SnS0.375Se0.625 [Pnma], random alloy by hybrid DFT (HSE06) → calculated band gap with spin-orbit coupling 1.08 eV, calculated least direct gap 1.37 eV, calculated gap bowing -0.03 eV
KCu₂NbSe₄ [Ama2], Mg_Cu center, 4a site at x = 0, y = 0, z = 0.26, growth conditions giving the lowest defect formation energy by r2SCAN+rVV10 with HSE06 band edges → formation energy with Fermi level in mid gap 1.43 eV
AlB2-type YB2 [P6/mmm], neutral Y vacancy, Y-rich by DFT (r2SCAN) → unrelaxed formation energy 4.92 eV
thorium oxyselenide [P4/nmm], F_O center, optimal growth conditions for forming the defect by r2SCAN with HSE06 band edges (remark: Its formation energy is below zero at every Fermi level, so either the crystal takes up this defect in bulk, or a competing phase that would limit it isn't listed) → formation energy with Fermi level in mid gap -1.06 eV
CdZnSi2As4 [I-4], (001) surface, ending in half a plane of As over CdSi, from the bulk band edges by hybrid DFT (HSE06) → ionization potential 5.6 eV
B-tantalum pentoxide, Gd_Ta center by hybrid DFT (HSE06) (remark: further charges may be stable; 4f levels left out) → transition level above valence band (0/-1) 1.16 eV, transition level below conduction band (0/-1) 3.54 eV, transition level above valence band (-1/-2) 1.18 eV, transition level below conduction band (-1/-2) 3.52 eV
FeSi-type ruthenium monosilicide, Ru interstitial migration, path: the easiest by r2SCAN on a learned potential's paths → migration barrier 1.01 eV
Ru₄Si₃(001) [Pnma], terminated by RuSi over RuSi and Ru by DFT (r2SCAN) → work function 4.7 eV
Cu2FeGeSe4 [I-42m], (101) surface, ending in half a plane of Ge over Se, from the bulk band edges by DFT (r2SCAN) → ionization potential 5.4 eV
α2-Ti₃Ga(101̄1), terminated by TiGa over 2 Ti by DFT (r2SCAN) → work function 4.0 eV
Ni₅Pt₂(100) [C2/m], terminated by half a layer of Ni over Ni and Ni by DFT (r2SCAN) → work function 4.5 eV
FePtBr₆ [C2/c] by r2SCAN+U+rVV10 → nearest neighbours (Pt–Br) 2.48 Å, nearest neighbours (Fe–Br) 2.61 Å